Ru(CH3C(O)CC(CH3)O)(acac)2 adsorbed on Ru/Si-terminated CsCl-type RuSi(110), acac: acetylacetonate / rev-vdW-DF2 / shortest bond from adsorbate Ru to surface Si: 2.52 Å / shortest bond from adsorbate Ru to surface Ru: 2.93 Å / shortest bond from adsorbate C to surface Ru: 2.13 Å / shortest bond from adsorbate O to surface Si: 1.80 Å / longest C-C bond length within the adsorbate: 1.51 Å / longest Ru-O bond length within the adsorbate: 2.17 Å